DFT results

[r2SCAN-D4/SMD//B3LYP-D4] reaction HOCl + SiH2(OH)(PH2) → HCl + SiH2(OH)(OPH2) in aqueous solution, 1 M undissociated species in pure water, implicit solvent only (remark: checked against only a few measurements): ΔG_rxn at 25 °C = -301.9 kJ mol⁻¹